Calculated properties

c-Si, C–S defect pair (C_Si–S_Si), charge +1, spin 1/2, about C3v symmetry, nucleus: Si with 4 Si at 2.35 to 2.37 Å, 3.37 Å from the atom with the most spin, mean of 3 alike | PBEsol on HSE06 geometries (remark: sensitive to the k-mesh; rough, as it's sensitive to the k-mesh; the isotropic part lacks core polarization) | isotropic ²⁹Si hyperfine coupling a: -14.1 MHz | axial ²⁹Si hyperfine coupling b (A∥ = a + 2b): -3.73 MHz